edge Si-H bond cleavage of SiH-H by NH2O⁻ in water, on a ten-atom Si cage terminated with H like a (100) face (silicon cluster model), associative pathway, 3 additional explicit waters, etchant concentration 1 mol/L
functional: LC-ωPBE-D3(BJ)/SMD//B3LYP-D4
remark: this method missed its lab check; the change with temperature is unreliable
log10 of the per-bond transition state theory rate in s⁻¹ at 80 °C in 1 M etchant: 1.3

HF attack on a Si(OSiH3)F2-OSiH3 cluster representing SiO2 with Si–O bond rupture in aqueous medium, associative pathway, 2 additional explicit waters, etchant concentration 1 mol/L
functional: ωB97M-V/SMD//B3LYP-D4
remark: this method missed its lab check; the change with temperature is unreliable
log10 of the per-bond transition state theory rate in s⁻¹ at 80 °C in 1 M etchant: 5.3

SiH(GeH3)2-H + CH3CO3H + HF in water, oxidation at the Si-H bond (cluster model of SiGe), 3 extra waters included explicitly, relative to the preassociated etchant at 1 M, single-step oxidation path
functional: r²SCAN-D4/SMD//B3LYP-D4
remark: this method missed its lab check; the change with temperature is unreliable
log10 k (Eyring, per bond, k in s⁻¹, 80 °C, 1 M preassociated etchant): -1.6

aqueous oxidation of the Si-H bond of Si(OSiH3)2(SiH3)-H (a cluster model of silicon's native oxide) by H2O2 with F⁻, 3 extra waters included explicitly, relative to the preassociated etchant at 1 M, multistep oxidation path
functional: LC-ωPBE-D3(BJ)/SMD//B3LYP-D4
remark: this method missed its lab check; the change with temperature is unreliable
log10 k (Eyring, per bond, k in s⁻¹, 80 °C, 1 M preassociated etchant): -4.8

the aqueous cleavage of the Ge-O bond of Ge(OH)3-OSiH3 (a cluster model of SiGe's oxide) by HF2⁻, 1 further explicit water, etchant at 1 mol/L, associative path
functional: DLPNO-CCSD(T)/CBS//B3LYP-D4 plus ωB97M-V/SMD solvation
remark: this method missed its lab check; the change with temperature is unreliable; with so few waters the barrier may be far off
log10 of the per-bond transition state theory rate in s⁻¹ at 80 °C in 1 M etchant: 6.2

aqueous cleavage of the Sn-O bond of Sn(CH3)(OH)2-OSn(OH)2CH3 (a cluster model of a tin-oxo resist) by acetic acid, 3 added explicit waters, c(etchant) = 1 mol/L, via initial addition of the new group to the metal
functional: LC-ωPBE-D3(BJ)/SMD//B3LYP-D4
remark: this method missed its lab check; the change with temperature is unreliable; rough, as its top isn't a saddle; the metal has fewer neighbors than in many solids, so may react far more easily than its film; the metal may hold too few waters; ωB97M-V's barriers on metals are below measured ones; forms with a further bridge, which can be much lower, were left out
log10 of the per-bond transition state theory rate in s⁻¹ at 80 °C in 1 M etchant: 7.7

the aqueous cleavage of the In-P bond of In(OH)2(H2O)-PH2 (a cluster model of InP) by OH⁻, 4 further explicit waters, etchant at 1 mol/L, hydrolysis
functional: PBE0-D3(BJ)/SMD//B3LYP-D4
remark: this method missed its lab check; the change with temperature is unreliable; the metal has fewer neighbors than in many solids, so may react far more easily than its film; the metal may hold too few waters; ωB97M-V's barriers on metals are below measured ones
log10 of the per-bond transition state theory rate in s⁻¹ at 80 °C in 1 M etchant: -3.0

the aqueous cleavage of the Si-N bond of Si(NHSiH3)(NH2)2-NH2 (a cluster model of silicon nitride) by H2F3⁻, 3 further explicit waters, etchant at 1 mol/L, associative path
functional: PBE0-D3(BJ)/SMD//B3LYP-D4
remark: this method missed its lab check; the change with temperature is unreliable; ωB97M-V's Si-N barriers are far below those from measured etch rates
log10 of the per-bond transition state theory rate in s⁻¹ at 80 °C in 1 M etchant: 8.4

silicon cluster SiH(SiH3)2-H: Si-H cleavage by aqueous OH⁻ with N(CH3)4⁺, associative reaction path, 1 M etchant as a preformed complex, 3 added explicit waters
functional: LC-ωPBE-D3(BJ)/SMD//B3LYP-D4
remark: this method missed its lab check; rough, as its top isn't a saddle
log10 k (Eyring, per bond, k in s⁻¹, 25 °C, 1 M preassociated etchant): -0.2

In-O bond-breaking step in wet etching of In2O3 (modeled by the In(OH)2(H2O)-OIn(OH)2(H2O) cluster) by liquid water, microsolvated by 3 additional waters, hydrolysis in pure water
functional: LC-ωPBE-D3(BJ)/SMD//B3LYP-D4
remark: this method missed its lab check; the change with temperature is unreliable; the metal has fewer neighbors than in many solids, so may react far more easily than its film; the metal may hold too few waters; ωB97M-V's barriers on metals are below measured ones; forms with a further bridge, which can be much lower, were left out
log10(k_Eyring/s⁻¹) per bond at 80 °C in pure water: 8.4
log10(k_Eyring/s⁻¹) per bond at 160 °C in pure water: 9.1

the aqueous cleavage of the Ge-O bond of Ge(OH)3-OSiH3 (a cluster model of SiGe's oxide) by F⁻, no further explicit waters, etchant at 1 mol/L, associative path
functional: PBE0-D3(BJ)/SMD//B3LYP-D4
remark: this method missed its lab check; the change with temperature is unreliable; with so few waters the barrier may be far off
log10 of the per-bond transition state theory rate in s⁻¹ at 80 °C in 1 M etchant: 3.3

breaking of the Ge-Si bond in a cluster model of SiGe, GeH(SiH3)2-SiH3, by HF with H3O⁺ participation in the aqueous phase, 3 explicit H2O added, c(etchant) = 1 mol/L, etchant parts already associated, dissociative
functional: LC-ωPBE-D3(BJ)/SMD//B3LYP-D4
remark: this method missed its lab check; the change with temperature is unreliable; ωB97M-V's barriers for Ge and SiGe are far above those from measured etch rates
log10 k (Eyring, per bond, k in s⁻¹, 80 °C, 1 M preassociated etchant): -16.9

H3PO4 attack on the Hf-O bond of the cluster Hf(OH)3-OY(OH)2(H2O) representing doped or mixed HfO2, aqueous phase, 3 added explicit waters, c(etchant) = 1 mol/L, via initial addition of the new group to the metal
functional: ωB97M-V/C-PCM//B3LYP-D4
remark: this method missed its lab check; the change with temperature is unreliable; the metal has fewer neighbors than in many solids, so may react far more easily than its film; the metal may hold too few waters; ωB97M-V's barriers on metals are below measured ones; forms with a further bridge, which can be much lower, were left out
log10 of the per-bond transition state theory rate in s⁻¹ at 80 °C in 1 M etchant: 4.1
log10 of the per-bond transition state theory rate in s⁻¹ at 160 °C in 1 M etchant: 5.6

aqueous-phase scission of the silicon–germanium bond in SiH2(GeH3)-GeH3 (a molecular model for SiGe) by the OH⁻ ion, associative pathway, 6 additional explicit waters, etchant concentration 1 mol/L
functional: r²SCAN-D4/SMD//B3LYP-D4
remark: this method missed its lab check; the change with temperature is unreliable; ωB97M-V's barriers for Ge and SiGe are far above those from measured etch rates
log10 of the per-bond transition state theory rate in s⁻¹ at 80 °C in 1 M etchant: 3.4

HF attack on a TaO(OH)2-OTaO(OH)2 cluster representing Ta2O5 with Ta–O bond rupture in aqueous medium, no additional explicit H2O molecules, 1 mol/L etchant, path in which the incoming group first binds to the metal
functional: ωB97M-V/C-PCM//B3LYP-D4
remark: this method missed its lab check; the change with temperature is unreliable; the metal has fewer neighbors than in many solids, so may react far more easily than its film; the metal may hold too few waters; ωB97M-V's barriers on metals are below measured ones; forms with a further bridge, which can be much lower, were left out
log10 of the per-bond transition state theory rate in s⁻¹ at 80 °C in 1 M etchant: -0.1

the aqueous cleavage of the Si-N bond of Si(OSiH3)(NH2)2-NHSiH3 (a cluster model of silicon oxynitride) by water (helped by NH3), 3 further explicit waters, etchant at 1 mol/L, associative path
functional: PBE0-D3(BJ)/SMD//B3LYP-D4
remark: this method missed its lab check; the change with temperature is unreliable; probably overstates the barrier, as another protonated group would leave first; ωB97M-V's Si-N barriers are far below those from measured etch rates
log10 of the per-bond transition state theory rate in s⁻¹ at 80 °C in 1 M etchant: 4.0

the aqueous cleavage of the Ge-Si bond of GeH(OH)2-SiH3 (a cluster model of SiGe) by water (helped by NH3), 3 further explicit waters, etchant at 1 mol/L, associative path
functional: ωB97M-V/C-PCM//B3LYP-D4
remark: this method missed its lab check; the change with temperature is unreliable; ωB97M-V's barriers for Ge and SiGe are far above those from measured etch rates
log10 of the per-bond transition state theory rate in s⁻¹ at 80 °C in 1 M etchant: -6.5

hydrolysis of the Si–O bond of Si(CH3)2(OH)-OH (a low-k organosilicate cluster model) in aqueous solution, model with 3 extra explicit waters, reacting associatively in pure water
functional: PBE0-D3(BJ)/SMD//B3LYP-D4
remark: this method missed its lab check; the change with temperature is unreliable
log10(k_Eyring/s⁻¹) per bond at 80 °C in pure water: -8.3
log10(k_Eyring/s⁻¹) per bond at 160 °C in pure water: -6.1

aqueous cleavage of the Si-Si bond of SiH3-SiH3 (a cluster model of silicon) by water, model with 4 extra explicit waters, reacting associatively in pure water
functional: DLPNO-CCSD(T)/CBS//B3LYP-D4 plus ωB97M-V/SMD solvation
remark: this method missed its lab check; the change with temperature is unreliable
log10(k_Eyring/s⁻¹) per bond at 80 °C in pure water: -9.6
log10(k_Eyring/s⁻¹) per bond at 160 °C in pure water: -6.9

reaction SiH(OH)(SiH2)5 + HF2⁻ in water that cleaves the ring Si-Si bond SiH(OH)-SiH2 (cluster model of amorphous silicon), associative pathway, 3 additional explicit waters, etchant concentration 1 mol/L
functional: LC-ωPBE-D3(BJ)/SMD//B3LYP-D4
remark: this method missed its lab check; the change with temperature is unreliable
log10 of the per-bond transition state theory rate in s⁻¹ at 80 °C in 1 M etchant: -0.1

scission by HF(aq) with H3PO4(aq) of the Si–N bond in the Si(NHSiH3)2(NH2)-NH2 cluster model of SiN_x, associative reaction path, 1 M etchant as a preformed complex, 3 added explicit waters
functional: PBE0-D3(BJ)/SMD//B3LYP-D4
remark: this method missed its lab check; the change with temperature is unreliable; ωB97M-V's Si-N barriers are far below those from measured etch rates
log10 k (Eyring, per bond, k in s⁻¹, 80 °C, 1 M preassociated etchant): 6.7
log10 k (Eyring, per bond, k in s⁻¹, 160 °C, 1 M preassociated etchant): 8.2

aqueous oxidation of the Si-As bond of SiH2(OH)-AsH2 (a cluster model of arsenic-doped silicon) by peracetic acid with HF, 3 extra waters included explicitly, relative to the preassociated etchant at 1 M, multistep oxidation path
functional: r²SCAN-D4/SMD//B3LYP-D4
remark: this method missed its lab check; the change with temperature is unreliable
log10 k (Eyring, per bond, k in s⁻¹, 80 °C, 1 M preassociated etchant): 2.8

scission by HF(aq) with H3PO4(aq) of the Si–N bond in the Si(NH2)2(OH)-NH2 cluster model of SiN_x, associative reaction path, 1 M etchant as a preformed complex, 3 added explicit waters
functional: ωB97M-V/C-PCM//B3LYP-D4
remark: this method missed its lab check; the change with temperature is unreliable; ωB97M-V's Si-N barriers are far below those from measured etch rates
log10 k (Eyring, per bond, k in s⁻¹, 80 °C, 1 M preassociated etchant): 4.5
log10 k (Eyring, per bond, k in s⁻¹, 160 °C, 1 M preassociated etchant): 6.2

the aqueous cleavage of the B-O bond of B(OH)F-OSi(OH)3 (a cluster model of borosilicate glass) by F⁻ with NH4⁺, 3 further explicit waters, etchant at 1 mol/L, its parts already together, associative path
functional: PBE0-D3(BJ)/SMD//B3LYP-D4
remark: this method missed its lab check; the change with temperature is unreliable; rough, as its top isn't a saddle
log10 k (Eyring, per bond, k in s⁻¹, 80 °C, 1 M preassociated etchant): 1.4

the aqueous cleavage of the Sn-O bond of Sn(CH3)(OH)2-OSn(OH)2CH3 (a cluster model of a tin-oxo resist) by F⁻, 3 further explicit waters, etchant at 1 mol/L, a path on which the metal first binds the new group
functional: ωB97M-V/C-PCM//B3LYP-D4
remark: this method missed its lab check; the metal has fewer neighbors than in many solids, so may react far more easily than its film; the metal may hold too few waters; ωB97M-V's barriers on metals are below measured ones; forms with a further bridge, which can be much lower, were left out
log10 of the per-bond transition state theory rate in s⁻¹ at 25 °C in 1 M etchant: 6.0

aqueous-phase scission of the silicon–oxygen bond in SiF3-OSi(OH)3 (a molecular model for SiO2) by the OH⁻ ion, no extra explicit waters, [etchant] = 1 mol/L, by an associative mechanism
functional: PBE0-D3(BJ)/SMD//B3LYP-D4
remark: this method missed its lab check; the change with temperature is unreliable; with so few waters the barrier may be far off
log10 of the per-bond transition state theory rate in s⁻¹ at 80 °C in 1 M etchant: 0.4

Si-C bond-breaking step in wet etching of low-k SiCOH (modeled by the Si(OH)3-CH3 cluster) by aqueous OH⁻, 1 explicit waters beyond the reactants, c(etchant) = 1 mol/L, associative
functional: ωB97M-V/C-PCM//B3LYP-D4
remark: this method missed its lab check; the change with temperature is unreliable; B3LYP-D4 and ωB97M-V disagree, so the saddle may be misplaced; with so few waters the barrier may be far off
log10 of the per-bond transition state theory rate in s⁻¹ at 80 °C in 1 M etchant: -2.9

Si-H bond cleavage of cluster Si(CH3)3-H (H-rich SiC or SiCO model) by OH⁻(aq), associative pathway, 3 additional explicit waters, etchant concentration 1 mol/L
functional: r²SCAN-D4/SMD//B3LYP-D4
remark: this method missed its lab check; the change with temperature is unreliable
log10 of the per-bond transition state theory rate in s⁻¹ at 80 °C in 1 M etchant: -0.5

H3PO4 attack on a Si(OSiH3)(OH)2-OSiH3 cluster representing SiO2 with Si–O bond rupture in aqueous medium, associative pathway, 4 additional explicit waters, etchant concentration 1 mol/L
functional: ωB97M-V/C-PCM//B3LYP-D4
remark: this method missed its lab check; the change with temperature is unreliable
log10 of the per-bond transition state theory rate in s⁻¹ at 80 °C in 1 M etchant: 0.2
log10 of the per-bond transition state theory rate in s⁻¹ at 160 °C in 1 M etchant: 0.3

oxidation of the Si–Ge bond in the SiGe cluster model SiH3-GeH3 by ClO⁻ in water, etchant conc. 1 M, single-step oxidation, 3 added explicit H₂O
functional: DLPNO-CCSD(T)/CBS//B3LYP-D4 plus ωB97M-V/SMD solvation
remark: this method missed its lab check; the change with temperature is unreliable; only the oxidant's O transfer was searched, and its Cl transfer may be much faster; ωB97M-V's barriers for Ge and SiGe are far above those from measured etch rates
log10 of the per-bond transition state theory rate in s⁻¹ at 80 °C in 1 M etchant: 2.6

breaking of the Si-Ge bond in a cluster model of SiGe, Si(OH)2F-GeH3, on reaction with F⁻ in the aqueous phase, associative pathway, 3 additional explicit waters, etchant concentration 1 mol/L
functional: LC-ωPBE-D3(BJ)/SMD//B3LYP-D4
remark: this method missed its lab check; the change with temperature is unreliable; ωB97M-V's barriers for Ge and SiGe are far above those from measured etch rates
log10 of the per-bond transition state theory rate in s⁻¹ at 80 °C in 1 M etchant: 2.4

cleavage of the Si–H bond in the silicon cluster model SiH(SiH3)2–H by HF in aqueous solution, associative pathway, 4 additional explicit waters, etchant concentration 1 mol/L
functional: LC-ωPBE-D3(BJ)/SMD//B3LYP-D4
remark: this method missed its lab check; the change with temperature is unreliable
log10 of the per-bond transition state theory rate in s⁻¹ at 80 °C in 1 M etchant: -1.8